First-principles data

orthorhombic BiCa$_{2}$KO$_{5}$ (Immm); AM05 (remark: doubtful); reciprocal of the direction-averaged inverse hole effective mass: 2.228 mₑ
trigonal In$_{2}$Mg$_{2}$Se$_{3}$Te$_{2}$ (P-3m1); LDA; reciprocal of the direction-averaged inverse hole effective mass: 0.262 mₑ